Within r²SCAN+rVV10, the La-Mg-Ag compound LaMg$_3$Ag$_2$ (P6/mmm, hexagonal) is found to have a net moment of 0.00 μB/atom.

the Ba-Au-In compound Ba$_3$AuIn (Pnma, orthorhombic) was studied in r2SCAN, where its net moment equals 0.00 μB/atom.

Sc$_3$SbSe$_2$ (C2/c, monoclinic) was studied in PBEsol, where its net moment equals 0.00 μB/atom.

Within r2SCAN, the Ho-Ir compound Ho$_5$Ir$_3$ (P6$_3$/mcm, hexagonal) (remark: 4f moments left out) is found to have a net moment of 0.00 μB/atom.

Within r2SCAN, MgIn2O4 (Imma) is found to have a net moment of 0.00 μB/atom.

Mo5AlGe2 (I4/mcm) was studied in r2SCAN, where its net moment equals 0.00 μB/atom.

Within HSE06, ZnSnSbP (Cc, monoclinic) is found to have a net moment of 0.00 μB/atom.

Mg$_8$Sn$_8$Sb$_{15}$Te (C2, monoclinic) was studied in HSEsol, where its net moment equals 0.00 μB/atom.

Within r2SCAN, Ta3SiC2 (P63/mmc) is found to have a net moment of 0.00 μB/atom.

Hg$_2$CdSeS$_2$ (I-4m2, tetragonal) was studied in r²SCAN+rVV10, where its net moment equals 0.00 μB/atom.

the Co-Ni compound Co$_2$Ni (Pnma, orthorhombic) was studied in r2SCAN, where its net moment equals 1.46 μB/atom.

Within r²SCAN+rVV10, Cu$_2$ZnGeTe$_4$ (I-4, tetragonal) is found to have a net moment of 0.00 μB/atom.